Formula	Case	Functional	Remark	Bader charge on the attacked Y atom [e]	q_Bader(leaving O) [e]	Atoms-in-molecules (AIM) net charge of the molecule's oxygen [e]	QTAIM charge of the transferred H atom [e]
Y2O3 with an amorphous structure	reaction Y-O + H2O → Y-OH + H-O of one molecule with one Y-O bond, at one 2.18 Å bond picked as typical, with the attacked Y bonded to 6 O, and the leaving O to 5 Y at angles of 85°, 103°, 118° and 150° to the bond, in the product	r2SCAN+rVV10	a learned potential made the glass; other bonds change too; the molecule falls apart with no barrier; the attacked bond doesn't fully break	2.18	-1.43	-1.40	0.63